Calculated properties

formula & space group & method & average Si-site bond length (3 nearest neighbors) [Å] \\
\hline
Na₂CuSi₂O₆ & No. 14 & PBE & 1.649 \\